Simulation summary

| Compound | Space group | Theory | Average electron effective mass [mₑ] |
|---|---|---|---|
| CuGaSiSe<sub>4</sub> | #82 | TASK | 0.35 |
| Cu2B2S3Se | C2 | LDA | 0.44 |